## GaAl₂BAs₄ (P3m1)
r²SCAN-L results
remark: doubtful: the gap is so narrow that the bands may be inverted
mh* (harmonic average over directions): 0.169 m_0

## Al₂BP₃ (I4̄m2)
mBJ results
mh* (harmonic average over directions): 0.405 m_0

## MgCd₂S₂Se (I4̄m2), at the lattice parameters of MgZn₂S₂Se
WC results
mh* (harmonic average over directions): 0.386 m_0

## AcZn₂PAs₃N (Cm)
PBEsol results
remark: doubtful: the gap is so narrow that the bands may be inverted
mh* (harmonic average over directions): 0.440 m_0

## Sr3CaZn2N3Cl3 (Cm)
PBEsol results
remark: doubtful
mh* (harmonic average over directions): 1.054 m_0

## CuAlSTe (I2₁2₁2₁)
PBEsol results
mh* (harmonic average over directions): 0.321 m_0
GH: 28.78 GPa
aggregate Young's modulus Y (VRH): 75.98 GPa
νH: 0.320
polycrystalline P-wave velocity: 4.814 km/s

## ordered Ga₀.₈Al₀.₂As (Imm2)
HLE17 results
mh* (harmonic average over directions): 0.133 m_0

## GeSi₆C₇ (R3m)
TASK results
mh* (harmonic average over directions): 0.570 m_0

## Sr2TiGeO6 (Fm-3m)
PBEsol results
remark: doubtful
mh* (harmonic average over directions): 1.060 m_0

## Pb₂Cl₅F (I4mm)
HSE06 results
mh* (harmonic average over directions): 0.930 m_0

## ordered KTe₀.₅S₁.₅ (Cc)
mBEEF results
mh* (harmonic average over directions): 4.095 m_0

## Al2CO (R-3m)
PBEsol results
mh* (harmonic average over directions): 0.619 m_0
GH: 128.7 GPa
aggregate Young's modulus Y (VRH): 316.4 GPa
elastic tensor component C11: 387.8 GPa
elastic tensor component C12: 116.0 GPa

## MgAg₂SiSe₂S₂ (Pc)
HLE16 results
remark: doubtful
mh* (harmonic average over directions): 1.278 m_0

## Li5PS (P4/mmm)
rMGGAC results
mh* (harmonic average over directions): 0.498 m_0

## ordered Cd₀.₇₅Zn₀.₂₅S₀.₇₅Se₀.₂₅ (Pm)
mBJ results
mh* (harmonic average over directions): 0.621 m_0

## Sr₄PbTe₃Se₂ (Cm)
rev-vdW-DF2 results
mh* (harmonic average over directions): 0.248 m_0

## InGa₂Al₃Se₃S₃ (P31m)
LDA results
mh* (harmonic average over directions): 0.389 m_0
E_mix (ref. GaAlSeS and InAlSeS, both P3m1): 1.367 meV per atom
GH: 20.32 GPa
aggregate Young's modulus Y (VRH): 51.37 GPa
maximum zone-centre phonon frequency ω_max of the modelled cell: 427.1 cm^-1
νH: 0.264

## YAgSn2S4 (P2/m)
TASK results
remark: doubtful
mh* (harmonic average over directions): 0.308 m_0

## BaMgAsH (P4/nmm)
TASK results
mh* (harmonic average over directions): 0.614 m_0

## LaInSe₂ (Pmn2₁)
LAK results
mh* (harmonic average over directions): 0.391 m_0

## Mg5S4Te (I-4m2)
TM results
mh* (harmonic average over directions): 0.642 m_0

## ScInCl₄Br₂ (C2)
r2SCAN results
remark: doubtful
mh* (harmonic average over directions): 2.703 m_0

## FrCsAg₂Te₂ (P3̄m1)
r2SCAN results
mh* (harmonic average over directions): 0.186 m_0

## ordered SrTe₀.₂S₀.₆Se₀.₂ (Cm)
r2SCAN results
mh* (harmonic average over directions): 0.558 m_0
GH: 30.34 GPa
aggregate Young's modulus Y (VRH): 74.48 GPa
maximum zone-centre phonon frequency ω_max of the modelled cell: 224.8 cm^-1
E_mix (ref. Sr₅S₄Se and Sr₅Te₄Se, both C2/m): 27.37 meV per atom
νH: 0.228

## Ge5S2Te3 (Cm)
PBEsol results
mh* (harmonic average over directions): 0.086 m_0
GH: 30.12 GPa
aggregate Young's modulus Y (VRH): 73.71 GPa
νH: 0.224
polycrystalline P-wave velocity: 3.843 km/s

## GaBr₂I (C2/m)
MGGAC results
remark: doubtful
mh* (harmonic average over directions): 3.811 m_0

## Na₃TaO₄ (C2/m)
v2-sregTM results
remark: doubtful
mh* (harmonic average over directions): 1.557 m_0

## Rb₂ZrClI₅ (I4mm)
mBEEF results
remark: doubtful
mh* (harmonic average over directions): 0.898 m_0

## K₂H₂SSe (Pm)
rSCAN results
mh* (harmonic average over directions): 0.992 m_0

## InAuI₂ (C2/m)
r2SCAN results
mh* (harmonic average over directions): 0.241 m_0

## Ca₂AuN (R3̄m)
r2SCAN results
remark: doubtful: two programs disagree under PBEsol
mh* (harmonic average over directions): 2.361 m_0

## Y₅InN₆ (P2/m)
vdW-DF2 results
mh* (harmonic average over directions): 0.457 m_0